r2SCAN predicts that CdIn2SnO6 (cadmium indium tin oxide) [R3, #146] (-1.5% axial strain in the [1-100] direction) has a softest optical mode frequency at q = 0 (negative if unstable) of 106.2 cm^-1, a mean electronic dielectric constant ε∞ of 4.416 and a polarization-averaged long-wavelength refractive index of 2.101.
rev-vdW-DF2 predicts that ScZrRuCu [Imm2] has a computed band gap of 0.0 eV.
HSE06+D3 predicts that ZnPSeS2 [P-1] has a mean Se NN distance of 2.182 Å.
AM05+U predicts that La2MnO4 [I4/mmm] has a maximum atom-resolved spin moment of 4.397 μ_B.
MACE-MPA-0 (machine-learned potential) gives ZrTaSi (zirconium tantalum silicide) [P-62m, #189] a C44 of 125.8 GPa, a VRH Poisson's ratio of 0.257, a longitudinal sound velocity vl (polycrystalline) of 5.838 km s⁻¹, a polycrystalline shear wave velocity of 3.338 km s⁻¹ and a θD^el of 422.6 K.
MACE-MPA-0 (machine-learned potential) predicts that BeAg2SnTeSe3 [P1, #1] has a cell volume per atom of 26 Å³/atom.
r2SCAN gives intermetallic MnAgZnIn [P4mm, #99] (-1.5% axial strain in the [110] direction) a mean ε_trans of 0.437 %.
PBEsol predicts that Hf2Ta3NbC4 [C2] has a longitudinal sound velocity vl (polycrystalline) of 5.697 km s⁻¹, a polycrystalline shear wave velocity of 3.325 km s⁻¹ and a θD^el of 461.2 K.